compound	symmetry	method	lowest optical phonon frequency at Γ (imaginary shown as negative) [cm⁻¹]	average κ_L at room temperature [W/(m K)]	in-plane (⊥ c) lattice thermal conductivity at room temperature [W/(m K)]	κ_L along the c axis at room temperature [W/(m K)]	directionally averaged lattice thermal conductivity at room temperature without isotope scattering [W/(m K)]
ordered Mg₀.₂₅Zn₀.₇₅S₀.₆₂₅Se₀.₃₇₅	P3m1, No. 156	GGA-PBEsol	24.13	9.428	11.11	6.057	9.863